SiO2(101) (α-cristobalite, 4.9 single silanols/nm²), band of the bend of OH bonded to Si (mixed with the Si-O stretch of OH bonded to Si; motion of the slab's own bonds; the higher in wavenumber of 2 such; one mode per cell) at the reacting site after the step O-H* + MoOCl4 → O-MoOCl3* + HCl, in-plane cell area of 1.6 nm² / r2SCAN+rVV10 (remark: such values missed their lab check in r2SCAN+rVV10; the product may have lower forms) / band position (harmonic approximation): 949 cm⁻¹